We ran DFT-PBEsol on trigonal TiV5Al2C4 (P3m1) and found that its density of states within about 0.4 eV of the Fermi energy is 0.447 states/eV per atom, its GH is 157.0 GPa, its E_Hill is 374.5 GPa, its second-order elastic constant C11 is 416.6 GPa, its second-order elastic constant C12 is 85.83 GPa and its second-order elastic constant C13 is 115.5 GPa.
We ran MS0 on orthorhombic RuPtO4 (Cmmm) and found that its density of states within about 0.4 eV of the Fermi energy is 0.347 states/eV per atom, its spin polarization around the Fermi energy is 35.23 % and its maximum site-projected spin moment is 0.711 μB.
We ran SOGGA11 on Ca10CuAg (I4/mmm) and found that its density of states within about 0.4 eV of the Fermi energy is 1.070 states/eV per atom.
We ran DFT (LDA) on triclinic CuAgHgGeSe3Te (P1) and found that its density of states within about 0.4 eV of the Fermi energy is 0.138 states/eV per atom and its Ag2HgGeSe3Te–Cu2HgGeSe3Te mixing energy (Cm endmembers as reference) is -0.231 meV/atom.